Crystal  Symmetry  System  Method  Remark  Empty surface state depth below E_C [eV]  Direction-averaged surface stress (tensile positive) [N/m]
manganese(II) orthogermanate  Pnma, no. 62  (110) face, top layer 2 O, then GeO  r2SCAN+U  -  0.61  2.6
barium phosphide Ba₅P₄  Pnma, no. 62  (001) face, top layer 2 Ba, then 2 Ba and P  r2SCAN+rVV10  -  0.35  0.3
ordered BeSe₀.₅S₀.₅  I4̄2d, no. 122  (102) face, top layer Be₂SeS, then Be₂SeS  r2SCAN  -  0.31  0.4
Ba₄In₂Te₂S₅  P4/mbm, no. 127  (101) face, top layer Ba, then Te  r2SCAN+rVV10  -  0.32  -0.2
sodium niobium nitride NaNbN₂  R3̄m, no. 166  (0001) face, top layer a half-occupied layer of Na, then N  r2SCAN  The ionisation energy lies outside the usual range, so it may be wrong  1.00  -1.9
potassium monophosphide  P2₁2₁2₁, no. 19  (011) face, top layer K, then K and K  r2SCAN+rVV10  -  0.38  0.4
InRhO₃ perovskite  -  (001) face, top layer 2 O, then O  r2SCAN  -  0.32  2.6
calcium vanadium oxide CaVO₃  P1̄, no. 2  (010) face, top layer O, then Ca  r2SCAN+U  -  0.18  1.3
lutetium orthoaluminate  Imma, no. 74  (130) face, top layer a half-occupied layer of LuO, then O  r2SCAN  -  0.75  1.1
yttrium cobalt fluoride Y₂CoF₈  C2/m, no. 12  (111) face, top layer 2 F, then F  r2SCAN+U  -  0.13  1.4
nickel(II) perrhenate  C2/m, no. 12  (110) face, top layer a half-occupied layer of O, then a half-occupied layer of O and Re  r2SCAN+U+rVV10  -  0.12  0.0
calcium hafnium oxide Ca₂HfO₄  Pbam, no. 55  (010) face, top layer O, then Ca  r2SCAN  -  0.56  -1.1
hexagonal triberyllium dinitride  -  (101̄1) face, top layer a half-occupied layer of N, then 2 Be  r2SCAN  -  0.95  0.9
Bi2CuO4  I4cm  (100) surface, ending in half a plane of Cu over O  r2SCAN  -  0.44  -0.5
chromium orthoniobate  C2/m, no. 12  (110) face, top layer O, then O and Cr  r2SCAN+U  -  0.22  1.4
caesium silver antimony chloride double perovskite  -  (110) face, top layer a half-occupied layer of Cl, then Cs₂AgSbCl₂  r2SCAN+rVV10  -  0.18  0.3